Calculated properties

compound	case	method	remark	result
Si(100)-2×1 saturated with one OH and one H per dimer (OH groups aligned on one side of the row)	band of the symmetric C-H stretch of CH3 bonded to N (3 modes per cell) at the reacting site after the step O-H* + Hf(NEtMe)4 → O-Hf(NEtMe)3* + HNEtMe, 1.2 nm² surface cell	r²SCAN+rVV10	the product may have lower forms	harmonic wavenumber of the lowest mode in the band 2932 cm-1; upper end of the band's harmonic frequency range 2951 cm-1; harmonic wavenumber for polarization perpendicular to the surface 2944 cm-1; infrared absorption wavenumber (harmonic approx., in-plane field) 2939 cm-1
α-cristobalite SiO2(101) with 4.9 NH2 per nm²	band of the antisymmetric C-H stretch of CH3 bonded to N (the higher in wavenumber of 2 such; 2 modes per cell) at the reacting site after the step N-H* + Hf(NEtMe)4 → N-Hf(NEtMe)3* + HNEtMe, 1.6 nm² cell	r²SCAN+rVV10	such values missed their lab check in r2SCAN+rVV10; one of several forms of this termination; the product may have lower forms	harmonic wavenumber of the lowest mode in the band 3059 cm-1; upper end of the band's harmonic frequency range 3067 cm-1
(0001) face of beta-Si3N4 carrying 6.0 NH2 sites and 6.0 NH sites per nm²	band of the rock of NH2 bonded to Si (5 modes per cell) at the reacting site before the step N-H* + Hf(NEtMe)4 → N-Hf(NEtMe)3* + HNEtMe, 1.5 nm² surface cell	r²SCAN+rVV10	such values missed their lab check in r2SCAN+rVV10	harmonic wavenumber of the lowest mode in the band 852 cm-1; upper end of the band's harmonic frequency range 909 cm-1
hydroxylated α-Al2O3(0001) surface with 15.3 bridging OH groups per nm²	band of the antisymmetric Si-C stretch of CH3 bonded to Si (mixed with the rock of CH3 bonded to Si; 2 modes per cell) at the reacting site after the step O-H* + SiMe3Cl → O-SiMe3* + HCl, 1.4 nm² surface cell	r²SCAN+rVV10	such values missed their lab check in r2SCAN+rVV10; the product may have lower forms	harmonic wavenumber of the lowest mode in the band 660 cm-1; upper end of the band's harmonic frequency range 672 cm-1